First-principles data

1. tetragonal Sr2Pd4Ge3Sb (P-4m2): DFT-r2SCAN Pd 4d electron count per atom (filled states) 9.3, band center ε_4d − E_F of occupied Pd states -3.47 eV, Ge 4s electron count per atom (filled states) 1.6, band center ε_4s − E_F of occupied Ge states -8.62 eV, Ge 4p electron count per atom (filled states) 3.0, band center ε_4p − E_F of occupied Ge states -3.04 eV